Ge diffusion along the symmetric tilt grain boundary of hcp Ru with boundary plane (11-22) and tilt axis [1-100]; DFT (PBEsol) (remark: the same calculation in r2SCAN missed its lab check); excess energy of Ge on a substitutional site over the most favorable Ge configuration there: 0.00 eV; relative energy of the substitutional Ge–vacancy pair on Ru sites, referenced to the most stable Ge state there: 2.04 eV